1. isolated neutral He–Re diatomic system, lowest state found, referenced to the free atoms: scalar-relativistic MP2 (remark: not checked against measurements; less sure, as one determinant describes the pair poorly) pair interaction energy at an interatomic distance of 0.1 Å 9244.2 eV
2. isolated neutral Br–Bi diatomic system, lowest state found, referenced to the free atoms: scalar-relativistic PBE0 (remark: not checked against measurements) pair interaction energy at an interatomic distance of 0.8 Å 671.2 eV, pair interaction energy at an interatomic distance of 0.9 Å 415.5 eV, pair interaction energy at an interatomic distance of 1 Å 262.8 eV